At the HSE06 level, ScZrRuIn in P4mm, #99 shows an average volume per atom of 19.4 Å³/atom. According to r2SCAN, Au6PNbS8 in P-4m2 has an average volume per atom of 28.3 Å³/atom.